DFT results

We ran DFT (PBE) on trigonal PdPtSbAs (P3m1) and found that its density of states within about 0.2 eV of the Fermi level is 0.573 states/eV per atom and its mean Fermi velocity is 5.944 10⁵ m/s.
We ran DFT (PBEsol) on cubic Rb2KVF6 (Fm-3m) (-3.6% uniaxial strain along [111], other dimensions held) and found that its density of states within about 0.2 eV of the Fermi level is 0.750 states/eV per atom, its spin polarisation near the Fermi level is 100 %, its largest spin moment on one atom is 1.838 μB, its energy relative to the unstrained cell is 4.954 meV/atom and its uniaxial stress, positive in tension is -2.189 GPa.
We ran DFT (PBEsol) on hexagonal AuMg (P63/mmc) and found that its density of states within about 0.2 eV of the Fermi level is 0.296 states/eV per atom and its mean Fermi velocity is 10.12 10⁵ m/s.
We ran DFT (PBE) on NiSb2 (Pnnm) (-1.5% biaxial strain in the (010) plane) and found that its density of states within about 0.2 eV of the Fermi level is 0.430 states/eV per atom, its energy relative to the unstrained cell is 5.556 meV/atom and its mean in-plane stress, positive in tension is -2.786 GPa.
We ran DFT (PBE) on ScHgGe (F-43m) and found that its density of states within about 0.2 eV of the Fermi level is 0.724 states/eV per atom and its mean Fermi velocity is 4.336 10⁵ m/s.
We ran DFT (PBE) on tetragonal LaRu2P2 (I4/mmm) (+1.2% biaxial strain in the (110) plane) and found that its density of states within about 0.2 eV of the Fermi level is 0.558 states/eV per atom, its energy relative to the unstrained cell is 3.789 meV/atom and its mean in-plane stress, positive in tension is 2.965 GPa.
When WMoSiN (Pmm2) is calculated with DFT-LDA, the density of states within about 0.2 eV of the Fermi level is 0.412 states/eV per atom and the mean Fermi velocity is 3.808 10⁵ m/s.
When hexagonal WPtS4 (P-6m2) is calculated with optB86b-vdW, the density of states within about 0.2 eV of the Fermi level is 0.531 states/eV per atom.